r2SCAN+D3(BJ)+SOC gives a neutral vanadium vacancy (next to 4 Mo and 4 V) in cubic V$_{3}$Mo [Fm$\bar{3}$m] (cell size N$_{atoms}$ = 32) a D(E) averaged from about 0.4 eV below to about 0.4 eV above E$_{F}$ of 1.199 states/eV per atom.
PBEsol predicts that substitutional zinc on the gold site in tetragonal Sc$_{3}$CoAu$_{2}$ [P4/mmm] (5.56% Zn doping) has a D(E) averaged from about 0.4 eV below to about 0.4 eV above E$_{F}$ of 0.758 states/eV per atom, a spin polarisation of the electronic states near the Fermi level of 4.21 % and a largest single-site spin moment (m$_{max}$) of 0.710 μ_B.
LDA predicts that substitutional antimony on the manganese site in G-phase MnAl$_{12}$ (on 1 of 4 sublattice sites) has a D(E) averaged from about 0.4 eV below to about 0.4 eV above E$_{F}$ of 0.393 states/eV per atom.
Experimentally, NiTiO3 (R-3) has an ordered moment of 2.3 μB (for Ni, neutron diffraction). LDA predicts that ilmenite NiTiO3 [R-3] (remark: not the ground state) has a largest single-site spin moment (m$_{max}$) of 1.485 μ_B.
HSE06 predicts that a neutral scandium vacancy in cubic ScRhZn$_{4}$ [F$\bar{4}$3m] (supercell size: 24 atoms, reference: pure elements) (remark: doubtful: it includes the strain energy of another functional's geometry) has a defect formation energy of 4.14 eV.
r2SCAN gives a (001) slab of orthorhombic YIrGa [Pnma] (11.5 Å thin film) a surface energy of 1.58 J/m^2.
PBEsol gives substitutional iodine on the sulfur site (site 3 of 3) in orthorhombic Cd$_{3}$S$_{2}$Te [Fdd2] (on 1 of 8 sublattice sites) a substitution energy E$_{sub}$ of 1.03 eV.
SOGGA predicts that rhombohedral Sc$_{2}$Ge$_{3}$S$_{3}$Te$_{3}$ [R3m] has a D(E) averaged from about 0.4 eV below to about 0.4 eV above E$_{F}$ of 0.260 states/eV per atom.